Calculated properties

## the reaction Ru(acac)* + O* → Ru* + CH3C(O)2CHC(CH3)O* on Ru(10-11), acac: acetylacetonate
rev-vdW-DF2 results
remark: the saddle is only one stage's, and another may be higher; the barrier may be too low, as DFT didn't follow the whole path; DFT didn't follow the whole path; the saddle is mainly another motion than the bond's breaking
Ru-O bond length in the transition state (breaking bond): 2.89 Å
d(C–O) at the transition state for the incipient bond: 1.43 Å
rigid-slab imaginary frequency at the first-order saddle point, given as a positive number: 67 cm-1
net Bader charge on the adsorbate in the activated complex: -1.40 e
zero-point energy correction to the forward activation energy: 0.02 eV